First-principles data

Crystal  Space group  System  Functional  Result
trigonal ordered PtS₀.₂Se₀.₈Te  P3m1  -  HSE  density of states within about 0.4 eV of the Fermi level 0.271 states/eV per atom
triclinic WCuO₄  -  -  r²SCAN  density of states within about 0.4 eV of the Fermi level 0.355 states/eV per atom
tetragonal Sn₄O₄TeS₃  I4mm  -  rev-vdW-DF2  density of states within about 0.4 eV of the Fermi level 0.409 states/eV per atom
Zr15Ru  Pm-3m  -  r²SCAN  density of states within about 0.4 eV of the Fermi level 1.345 states/eV per atom
trigonal Sb₃Ga₃N₅As  P3m1  2 GPa  DFT-LDA  density of states within about 0.4 eV of the Fermi level 0.225 states/eV per atom
ScNi3Ga2  P63/mmc  -  HISS+SOC  density of states within about 0.4 eV of the Fermi level 0.316 states/eV per atom
orthorhombic PbIn₃Ru₂  Fmmm  -  GGA-PBEsol  density of states within about 0.4 eV of the Fermi level 0.582 states/eV per atom
Au3InSb2  Cmcm  -1% uniaxial strain along [100]  SCAN  density of states within about 0.4 eV of the Fermi level 0.345 states/eV per atom; energy relative to the unstrained cell 0.340 meV/atom; uniaxial stress, positive in tension -0.428 GPa
LiNaBi2Te4  Cmmm  -  GGA-PBEsol  density of states within about 0.4 eV of the Fermi level 0.470 states/eV per atom; energy relative to the P2/m order 82.56 meV/atom
orthorhombic AlIr₆Zn₅  Immm  -1% uniaxial strain parallel to [100]  r²SCAN  density of states within about 0.4 eV of the Fermi level 0.656 states/eV per atom; energy relative to the unstrained cell 1.212 meV/atom; uniaxial stress, positive in tension -2.841 GPa
rhombohedral Ga₅In₂N₅Sb₂  R3m  -  r²SCAN  density of states within about 0.4 eV of the Fermi level 0.164 states/eV per atom
orthorhombic Au₅Ag₅Pt₂  Pmmm  +1% uniaxial strain parallel to [010]  vdW-DF-C09  density of states within about 0.4 eV of the Fermi level 0.375 states/eV per atom